We ran PBEsol on BiSrO$_{2}$Cl (space group P2$_{1}$/m, #11) (remark: without LO-TO splitting) and found that its highest zone-center phonon frequency is 577 cm-1.